crystal; case; theory; remark; result
a shorted capacitor of wurtzite AlN (0001) between MoSi2(110) electrodes; 8 cation planes thick, tetragonal MoSi2 strained to fit the film, abrupt single-domain model, polarized from bottom to top, with one N moved from the film's outermost layer into the electrode at the top interface, one per 75 Å², neutral cell; PBEsol on r2SCAN+rVV10 geometries; "not checked against measurements; an electrode reconstructed; includes the electrode's rearranging"; energy to move that N into the electrode 4.27 eV
zero-bias junction of w-AlN(0001) with O-terminated IrO2(101) on both sides; 8 cation planes thick, rutile IrO2 strained to fit the film, single domain, polarized from bottom to top, with one N moved from the film's outermost layer into the electrode at the bottom interface, one per 50 Å², neutral cell; r2SCAN+rVV10; "not checked against measurements; an electrode reconstructed; the vacancy moved or changed its form; the defect is spread over several sites"; "energy to move that N into the electrode -1.05 eV; number of electrons that the defect gives the bottom electrode's own atoms (Bader) 0.25; number of electrons that the defect gives the top electrode's own atoms (Bader) -0.03; Bader charge of the moved N -0.71 e; depth of the moved N past the electrode's first metal plane 1.76 Å"